Simulation summary

amorphous In-Ga-Zn oxide (In:Ga:Zn = 10:1:1), O atom (bonded to 4 In; 2.57 Å from the defect) at an O vacancy holding two H (charge 0; as two H on metals; the missing O was bonded to 2 In, 1 Ga and 1 Zn; nearest metals Ga at 2.2 Å, Zn at 2.2 Å, In at 2.2 Å, In at 2.3 Å and In at 3.6 Å)
functional: r2SCAN
remark: not checked against measurements; a learned potential made the glass; with the core hole its sign may differ
ΔE_B(O 1s, initial state) with respect to the pristine-film O average: 0.27 eV
ΔE_B(O 1s, initial state) with respect to the same site in the defect-free cell: -0.21 eV

amorphous phase of InGaZnO4 (270 K/ps quench), O atom (bonded to 1 In, 1 Ga and 1 Zn; 3.90 Å from the defect) at an O vacancy (charge 0; the missing O was bonded to 1 In and 2 Zn; nearest metals Zn at 1.7 Å, Zn at 1.7 Å, In at 2.5 Å, Ga at 3.6 Å and Zn at 3.6 Å)
functional: r2SCAN
remark: not checked against measurements; a learned potential made the glass; with the core hole its sign may differ
ΔE_B(O 1s, initial state) with respect to the pristine-film O average: -0.37 eV
ΔE_B(O 1s, initial state) with respect to the same site in the defect-free cell: -0.31 eV

amorphous In-Ga-Zn oxide (In:Ga:Zn = 1:1:4), O atom (bonded to 2 In and 2 Zn; 2.98 Å from the defect) at interstitial H (charge +1; as a hydroxyl; nearest metals Zn at 2.3 Å, Ga at 2.5 Å, Zn at 2.5 Å, In at 2.6 Å and Zn at 2.9 Å)
functional: r2SCAN
remark: not checked against measurements; a learned potential made the glass; includes a lasting rearrangement of the glass; without the cell's charged background, about 0.2 eV higher per unit of positive charge; with the core hole its sign may differ
ΔE_B(O 1s, initial state) with respect to the pristine-film O average: 0.27 eV
ΔE_B(O 1s, initial state) with respect to the same site in the defect-free cell: 0.49 eV

amorphous oxide of In and Ga in the atomic ratio 3:1, O atom (bonded to 2 In and 1 Ga; 2.44 Å from the defect) at an O vacancy holding two H (charge 0; as two H on metals; the missing O was bonded to 1 In and 2 Ga; nearest metals Ga at 1.8 Å, In at 2.2 Å, Ga at 2.5 Å, Ga at 2.9 Å and Ga at 3.5 Å)
functional: r2SCAN
remark: not checked against measurements; a learned potential made the glass; with the core hole its sign may differ
ΔE_B(O 1s, initial state) with respect to the pristine-film O average: -0.96 eV
ΔE_B(O 1s, initial state) with respect to the same site in the defect-free cell: 0.03 eV

amorphous oxide of In and Zn in the atomic ratio 1:5, O atom (bonded to 4 Zn; 2.38 Å from the defect) at interstitial H (charge +1; as a hydroxyl; nearest metals Zn at 2.3 Å, Zn at 2.4 Å, Zn at 2.4 Å, Zn at 2.5 Å and Zn at 2.9 Å)
functional: r2SCAN
remark: not checked against measurements; a learned potential made the glass; includes a lasting rearrangement of the glass; without the cell's charged background, about 0.2 eV higher per unit of positive charge; with the core hole its sign may differ
ΔE_B(O 1s, initial state) with respect to the pristine-film O average: 0.41 eV
ΔE_B(O 1s, initial state) with respect to the same site in the defect-free cell: 0.34 eV

a-InGaZnO (In:Ga:Zn = 4:2:3), O atom (neighbours Ga at 1.82 Å (which has 4 O), Zn at 2.06 Å (4 O), Zn at 2.06 Å (4 O), In at 2.33 Å (5 O); 3.4 Å from the defect) at an O vacancy holding one H (charge +1; as H on metal; the missing O was bonded to 3 In; nearest metals In at 2.0 Å, In at 2.5 Å, Zn at 2.8 Å, In at 2.9 Å and In at 3.3 Å)
functional: r2SCAN
remark: not checked against measurements; a learned potential made the glass; without the cell's charged background, about 0.2 eV higher per unit of positive charge; with the core hole its sign may differ
ΔE_B(O 1s, initial state) with respect to the pristine-film O average: 0.77 eV
ΔE_B(O 1s, initial state) with respect to the same site in the defect-free cell: 0.86 eV

a-InGaZnO (In:Ga:Zn = 3:1:2), O atom (bonded to 2 In and 1 Zn; 3.91 Å from the defect) at interstitial H (charge +1; as a hydroxyl; nearest metals In at 2.6 Å, In at 2.6 Å, In at 2.7 Å, Ga at 2.8 Å and Ga at 2.9 Å)
functional: r2SCAN
remark: not checked against measurements; a learned potential made the glass; without the cell's charged background, about 0.2 eV higher per unit of positive charge; with the core hole its sign may differ
ΔE_B(O 1s, initial state) with respect to the pristine-film O average: -0.43 eV
ΔE_B(O 1s, initial state) with respect to the same site in the defect-free cell: 0.27 eV

amorphous In-Ga-Zn oxide (In:Ga:Zn = 1:3:2), O atom (bonded to 2 Ga and 1 Zn; 2.86 Å from the defect) at interstitial H (charge +1; as a hydroxyl; nearest metals Ga at 2.5 Å, In at 2.6 Å, Zn at 2.7 Å, Ga at 2.9 Å and Ga at 3.3 Å)
functional: r2SCAN
remark: not checked against measurements; a learned potential made the glass; without the cell's charged background, about 0.2 eV higher per unit of positive charge; with the core hole its sign may differ
ΔE_B(O 1s, initial state) with respect to the pristine-film O average: 0.28 eV
ΔE_B(O 1s, initial state) with respect to the same site in the defect-free cell: 0.07 eV

a-InGaZnO (In:Ga:Zn = 5:1:3), O atom (bonded to 3 In and 1 Zn; 2.56 Å from the defect) (the lower in shift of 2 such) at interstitial H (charge -1; as H on metal; nearest metals In at 1.9 Å, In at 1.9 Å, In at 2.5 Å, In at 2.8 Å and Zn at 3.3 Å)
functional: r2SCAN
remark: not checked against measurements; a learned potential made the glass; usually not the lowest form at this charge; without the cell's charged background, about 0.2 eV higher per unit of positive charge; with the core hole its sign may differ
ΔE_B(O 1s, initial state) with respect to the pristine-film O average: -0.48 eV
ΔE_B(O 1s, initial state) with respect to the same site in the defect-free cell: -0.17 eV

amorphous oxide of In and Zn in the atomic ratio 1:3, O atom (bonded to 1 In and 3 Zn; 3.20 Å from the defect) at interstitial H (charge -1; as a hydroxyl; nearest metals Zn at 2.2 Å, In at 2.4 Å, Zn at 2.5 Å, In at 2.6 Å and Zn at 2.6 Å)
functional: r2SCAN
remark: not checked against measurements; a learned potential made the glass; it may ionize in a larger cell; metals trap two of the electrons, and in HSE06 such forms are almost never as stable as charge +1; includes a lasting rearrangement of the glass; without the cell's charged background, about 0.2 eV higher per unit of positive charge; with the core hole its sign may differ
ΔE_B(O 1s, initial state) with respect to the pristine-film O average: 0.10 eV
ΔE_B(O 1s, initial state) with respect to the same site in the defect-free cell: 0.03 eV

a-InGaZnO (In:Ga:Zn = 1:4:1), O atom (bonded to 1 In and 3 Ga; to 1 In and 2 Ga without the defect; 2.91 Å from the defect) at an O vacancy holding two H (charge 0; as two H on metals; the missing O was bonded to 3 Ga; nearest metals Ga at 1.8 Å, Ga at 2.0 Å, Ga at 2.4 Å, Ga at 2.8 Å and Zn at 3.2 Å)
functional: r2SCAN
remark: not checked against measurements; a learned potential made the glass; with the core hole its sign may differ
ΔE_B(O 1s, initial state) with respect to the pristine-film O average: -0.25 eV
ΔE_B(O 1s, initial state) with respect to the same site in the defect-free cell: 0.11 eV

amorphous In-Ga oxide (In:Ga = 1:1), O atom (bonded to 1 In and 2 Ga; 2.76 Å from the defect) at interstitial H (charge -1; as H on metal; nearest metals Ga at 1.5 Å, In at 1.9 Å, In at 3.1 Å, Ga at 3.2 Å and Ga at 3.2 Å)
functional: r2SCAN
remark: not checked against measurements; a learned potential made the glass; usually not the lowest form at this charge; without the cell's charged background, about 0.2 eV higher per unit of positive charge; with the core hole its sign may differ
ΔE_B(O 1s, initial state) with respect to the pristine-film O average: 0.07 eV
ΔE_B(O 1s, initial state) with respect to the same site in the defect-free cell: 0.10 eV

a-InGaZnO (In:Ga:Zn = 2:2:1), O atom (of a hydroxyl; neighbours Ga at 1.86 Å (which has 4 O), In at 2.31 Å (6 O), Zn at 2.39 Å (5 O); H at 0.973 Å; 0.97 Å from the defect) at interstitial H (charge +1; as a hydroxyl; nearest metals Ga at 2.4 Å, In at 2.5 Å, Zn at 2.8 Å, Ga at 2.9 Å and In at 3.4 Å)
functional: r2SCAN
remark: not checked against measurements; a learned potential made the glass; without the cell's charged background, about 0.2 eV higher per unit of positive charge; with the core hole its sign may differ
ΔE_B(O 1s, initial state) with respect to the pristine-film O average: 1.07 eV
ΔE_B(O 1s, initial state) with respect to the same site in the defect-free cell: 1.86 eV

amorphous In-Ga-Zn oxide (In:Ga:Zn = 2:1:1), O atom (bonded to 2 In, 1 Ga and 1 Zn; 2.60 Å from the defect) at an O vacancy (charge +2; the missing O was bonded to 1 In, 1 Ga and 1 Zn; nearest metals Ga at 2.1 Å, Zn at 2.1 Å, In at 2.3 Å, In at 3.7 Å and In at 3.8 Å)
functional: r2SCAN
remark: not checked against measurements; a learned potential made the glass; without the cell's charged background, about 0.2 eV higher per unit of positive charge; with the core hole its sign may differ
ΔE_B(O 1s, initial state) with respect to the pristine-film O average: 0.55 eV
ΔE_B(O 1s, initial state) with respect to the same site in the defect-free cell: 0.34 eV

a-InGaZnO (In:Ga:Zn = 1:2:1), O atom (bonded to 1 In, 1 Ga and 2 Zn; 3.37 Å from the defect) at interstitial H (charge -1; as H on metal; nearest metals Ga at 1.7 Å, In at 2.1 Å, In at 2.4 Å, Zn at 2.8 Å and In at 3.0 Å)
functional: r2SCAN
remark: not checked against measurements; a learned potential made the glass; usually not the lowest form at this charge; includes a lasting rearrangement of the glass; without the cell's charged background, about 0.2 eV higher per unit of positive charge; with the core hole its sign may differ
ΔE_B(O 1s, initial state) with respect to the pristine-film O average: -0.16 eV
ΔE_B(O 1s, initial state) with respect to the same site in the defect-free cell: -0.17 eV

a-InGaZnO (In:Ga:Zn = 5:1:6), O atom (bonded to 2 In and 2 Zn; 3.68 Å from the defect) at an O vacancy holding one H (charge -1; as H on metal; the missing O was bonded to 2 In and 2 Zn; nearest metals Zn at 1.9 Å, In at 2.1 Å, In at 2.1 Å, Zn at 2.5 Å and In at 3.2 Å)
functional: r2SCAN
remark: not checked against measurements; a learned potential made the glass; it may ionize in a larger cell; metals trap two of the electrons, and in HSE06 such forms are almost never as stable as charge +1; without the cell's charged background, about 0.2 eV higher per unit of positive charge; with the core hole its sign may differ
ΔE_B(O 1s, initial state) with respect to the pristine-film O average: 0.11 eV
ΔE_B(O 1s, initial state) with respect to the same site in the defect-free cell: -0.04 eV